| compound | space group | method | magnetic moment [μB per atom] |
|---|---|---|---|
| Al<sub>2</sub>Au<sub>3</sub>Fe | No. 123 | DFT-PBEsol | 0.46 |